Q: What does r2SCAN give for Co₂ZnCs₂S₄ (space group P4₂/nnm, no. 134)?
A: The computed min. direct gap is 1.42 eV.

Q: What does r2SCAN give for CuCl (space group P3, no. 143) (nonmagnetic calculation)?
A: The computed min. direct gap is 1.75 eV.
Experimentally, CuCl (F-43m) has a band gap of 3.4 eV (direct).

Q: What does r2SCAN+U give for CoCuP₂O₇ (space group P1, no. 1)?
A: The computed min. direct gap is 1.35 eV.

Task: estimate the HSEsol result for KCsP₃ (space group Fmmm, no. 69).
Answer: computed min. direct gap 1.43 eV, density ρ 2.88 g/cm^3 and formation energy with respect to competing phases 1 meV/atom

Q: What does HSE06 give for Ga₂NaH₇ (space group P2₁, no. 4)?
A: The computed min. direct gap is 6.23 eV.

Task: estimate the r2SCANh result for LaNaS₄ (space group P4/nbm, no. 125).
Answer: computed min. direct gap 2.66 eV and density ρ 3.55 g/cm^3

Task: estimate the HSEsol result for SrBaO₂ (space group R3̄m, no. 166).
Answer: computed min. direct gap 4.18 eV, density ρ 5.89 g/cm^3 and formation energy with respect to competing phases 12 meV/atom

Task: estimate the r2SCAN+U result for GaCo₂Li₃O₆ (space group P3̄m1, no. 164).
Answer: computed min. direct gap 3.00 eV

Q: What does HSE06 give for TaF₅ (space group I4/mmm, no. 139)?
A: The computed min. direct gap is 7.24 eV.

Q: What does r2SCAN+U give for U₅Ce₂O₁₃ (space group C2, no. 5)?
A: The computed min. direct gap is 0.50 eV.

Task: estimate the r2SCAN result for ReNbY₂N₆ (space group P2₁, no. 4).
Answer: computed min. direct gap 1.44 eV

Task: estimate the r2SCAN+U result for Fe₄MnMgO₈ (space group C2/m, no. 12).
Answer: computed min. direct gap 1.35 eV

Q: What does HSE06 give for TlRb₃AsTe₄ (space group P3, no. 143)?
A: The computed min. direct gap is 1.60 eV.

Q: What does HSE06 give for LiSi (space group I4₁/a, no. 88)?
A: The computed min. direct gap is 0.87 eV.

Q: What does HSE06 give for BiZnO2I (space group P4mm)?
A: The computed min. direct gap is 3.34 eV.

Task: estimate the HSE06 result for Ba2AsO (space group I4/m).
Answer: computed min. direct gap 1.70 eV